| Crystal | Space group | System | Theory | Remark | Result |
|---|---|---|---|---|---|
| diffusion of the pair of substitutional Cl and a vacancy on Si sites in bulk fluorite CoSi2 | - | - | PBEsol | not checked against measurements | migration barrier 1.72 eV |
| W2C (tungsten semicarbide) | P-31m | chromium diffusing by the vacancy mechanism, on W's site, paired with a vacancy of W | RPBE on r2SCAN geometries | not checked against measurements; activation energies built on it missed their lab check | migration barrier (along [001]) 2.50 eV; upper bound on the migration barrier (in all three dimensions) 2.54 eV; top of the highest hop in which the guest moves (above the lowest guest-vacancy pair) 1.94 eV |
| theta-aluminium oxide | - | migration of the C_O–V_O pair, path: the lowest for long-range travel along one line, charge 0 | PBEsol | depends on the cell's size; not checked against measurements | migration barrier 2.89 eV; migration volume (positive if pressure raises the barrier) -3.6 Å³; slope of the migration barrier with tensile biaxial strain in the (001) plane 661 meV/%; slope of the migration barrier with tensile strain under uniaxial stress along [100] 572 meV/% |
| RhAl (rhodium aluminide) | Pm-3m | lithium diffusing by the vacancy mechanism, on Al's site, paired with a vacancy of Al | PBEsol on r2SCAN geometries | not checked against measurements; activation energies built on it missed their lab check | migration barrier (in all three dimensions) 2.22 eV; top of the highest hop in which the guest moves (above the lowest guest-vacancy pair) 1.74 eV |
| N3 Nb4 | I4/mmm | tin diffusing by the vacancy mechanism, on Nb's site, paired with a vacancy of Nb | optB86b-vdW on r2SCAN geometries | not checked against measurements; activation energies built on it missed their lab check | migration barrier (within the (001) plane) 3.58 eV; upper bound on the migration barrier (in all three dimensions) 4.38 eV; top of the highest hop in which the guest moves (above the lowest guest-vacancy pair) 1.46 eV |
| Ti3SiC2 | P63/mmc | Be migration by the vacancy mechanism, on Si's site, paired with a vacancy of Si | RPBE on r2SCAN geometries | not checked against measurements; activation energies built on it missed their lab check | migration barrier (within the (001) plane) 0.77 eV; top of the highest hop in which the guest moves (above the lowest guest-vacancy pair) 0.72 eV |
| V2AlC (vanadium aluminum carbide) | P63/mmc | molybdenum diffusing by the vacancy mechanism, on Al's site, paired with a vacancy of Al | RPBE on r2SCAN geometries | not checked against measurements; activation energies built on it missed their lab check | migration barrier (within the (001) plane) 1.17 eV; top of the highest hop in which the guest moves (above the lowest guest-vacancy pair) 1.17 eV |
| Al3 Ni2 | P-3m1 | rhenium diffusing by the vacancy mechanism, on Ni's site, paired with a vacancy of Ni | optB86b-vdW on r2SCAN geometries | not checked against measurements; activation energies built on it missed their lab check | migration barrier (within the (001) plane) 2.47 eV; upper bound on the migration barrier (in all three dimensions) 2.54 eV; top of the highest hop in which the guest moves (above the lowest guest-vacancy pair) 2.47 eV |
| diffusion of the pair of substitutional Ti and a vacancy on Al sites in bulk CsCl-type IrAl | - | - | RPBE | not checked against measurements | migration barrier 3.28 eV |
| boundary diffusion of the substitutional-Cl/Al-site-vacancy pair along the Σ3 (112) symmetric tilt boundary with [1-10] tilt axis in CsCl-type NiAl | - | - | RPBE | not checked against measurements; the defect's lowest form includes an antisite, and might come apart; a path might leave an antisite behind; a lower path may exist | migration barrier (along [1-10]) 2.10 eV; migration barrier (along [11-1]) 2.30 eV; migration barrier in the easiest direction minus the bulk's 0.25 eV; migration barrier in the easiest direction minus the bulk's, plus the segregation energy -0.79 eV |
| Ni2Si (dinickel silicide) | Pnma | scandium diffusing by the vacancy mechanism, on Ni's site, paired with a vacancy of Ni, axes b < a < c | optB86b-vdW on r2SCAN geometries | not checked against measurements; activation energies built on it missed their lab check | migration barrier (along [100]) 1.87 eV; upper bound on the migration barrier (within the (001) plane) 1.95 eV; upper bound on the migration barrier (in all three dimensions) 2.12 eV; top of the highest hop in which the guest moves (above the lowest guest-vacancy pair) 1.95 eV |
| ZrC (zirconium monocarbide) | Fm-3m | diffusion of interstitial cobalt | r2SCAN | not checked against measurements | migration barrier (in all three dimensions) 0.83 eV; solution energy at the highest saddle (against bulk Co) 5.89 eV |